Crystal  Symmetry  Method  Result
Ca5SnSe6  C2/m  r²SCAN+rVV10  highest phonon frequency 259 cm-1; highest longitudinal phonon frequency at gamma 259 cm-1; mean phonon frequency 142 cm-1; Debye temperature of the mean phonon frequency 273 K; widest phonon gap 0 cm-1; zero point energy 26.4 meV/atom
Ba3NiSb2O9  P6_3/mmc  r²SCAN+U  highest phonon frequency 761 cm-1; mean phonon frequency 301 cm-1; Debye temperature of the mean phonon frequency 578 K; widest phonon gap 31 cm-1; zero point energy 56.1 meV/atom; isochoric specific heat at 298 K 0.354 J/(g K)